First-principles data

Within transition-state theory on rev-vdW-DF2//r2SCAN+rVV10, the reaction O-H* + RuO4 → O-RuO3(OH)* at a full inhibitor layer of octylphosphonic acid (bound by OctPO3H2 + OH* → PC8H18O3* + H2O; 4.1 per nm²), less one molecule per cell, on amorphous SiO₂ surface with an OH density of 4.1 nm⁻² (10 Pa gas pressure, 1.45 nm² cell) (remark: not checked against measurements; an unconfirmed saddle; one patch of a glass that a learned potential made; the reference layer relaxed to a lower form; the slab has a lower form; with estimated vibrations) is found to have a log10 of the rate constant from the adsorbed state in s⁻¹ at 250 °C of -2.2.
The reaction N-H* + Mo(MeCp)(CO)2(NO) → N-Mo(CO)2(NO)* + MeCpH (Mo(MeCp)(CO)2(NO) = dicarbonyl(methylcyclopentadienyl)(nitrosyl)molybdenum) at a full inhibitor layer of acetic acid (bound by AcOH + NH2* → C2H3O2* + NH3; 4.3 per nm²), less one molecule per cell, on amorphous Si₃N₄, surface groups: 4.3 NH₂/nm² + 4.3 NH/nm² (10 Pa gas pressure, 1.16 nm² cell) was studied in transition-state theory on optB88-vdW//r2SCAN+rVV10 (remark: not checked against measurements; its edge-sharing tetrahedra may be unusually reactive; one patch of a glass that a learned potential made; the slab has a lower form; with estimated vibrations), where its log10 of the rate constant from the adsorbed state in s⁻¹ at 250 °C equals -8.8.
Within transition-state theory on ωB97M-V//r2SCAN+rVV10, the reaction O-H* + Hf(MeCp)2Me(OMe) → O-Hf(MeCp)2(OMe)* + CH4 (Hf(MeCp)2Me(OMe) = methoxo(methyl)bis(methylcyclopentadienyl)hafnium) at a full inhibitor layer of acetylacetone (enol) (bound by Hacac + OH* → C5H7O2* + H2O; 3.3 per nm²) on amorphous HfO₂ surface with an OH density of 6.7 nm⁻² (10 Pa gas pressure, 1.19 nm² cell) (remark: not checked against measurements; a higher saddle may lie on the way; a spectator ligand has slipped on or left its metal; a surface atom is drawn up, over an unknown barrier; an unconfirmed saddle; one patch of a glass that a learned potential made; with estimated vibrations) is found to have a log10 of the rate constant from the adsorbed state in s⁻¹ at 250 °C of -18.2.
Within transition-state theory on rev-vdW-DF2//r2SCAN+rVV10, the reaction O-H* + AlMe3 → O-AlMe2* + CH4 (AlMe3 = trimethylaluminium) at a full inhibitor layer of aniline (bound by aniline + OH* → C6H6N* + H2O; 4.5 per nm²), less one molecule per cell, on amorphous Al₂O₃ surface with an OH density of 7.2 nm⁻² (10 Pa gas pressure, 1.11 nm² cell) (remark: not checked against measurements; one patch of a glass that a learned potential made; the slab has a lower form; with estimated vibrations) is found to have a log10 of the rate constant from the adsorbed state in s⁻¹ at 250 °C of 0.7.
Within transition-state theory on rev-vdW-DF2//r2SCAN+rVV10, the reaction [C4H9S]* + MoCl5 → Cl* + [C4H9S]MoCl4 at a full inhibitor layer of butanethiol (bound by BuSH → C4H9S* + ½ H2; 5.7 per nm²), less one molecule per cell, on bare Ru(0001) (1.57 nm² cell, gas at 10 Pa) (remark: not checked against measurements; from a constrained structure, not a true saddle; the adsorbed precursor is ionized, so this holds only at about one per cell; the top may be a constrained point on the way into the layer; with estimated vibrations) is found to have a log10 of the rate constant from the adsorbed state in s⁻¹ at 400 °C of 7.3.
The reaction Hf(NEtMe)4 → Hf(NEtMe)3* + NEtMe* (Hf(NEtMe)4 = tetrakis(ethylmethylamido)hafnium) at a full inhibitor layer of acetylacetone (enol) (bound by Hacac → C5H7O2* + ½ H2; 2.7 per nm²) on W(110) (clean surface) (10 Pa gas pressure, 1.48 nm² cell) was studied in transition-state theory on rev-vdW-DF2//r2SCAN+rVV10 (remark: not checked against measurements; from a constrained structure, not a true saddle; with estimated vibrations), where its log10 of the rate constant from the adsorbed state in s⁻¹ at 250 °C equals -51.1.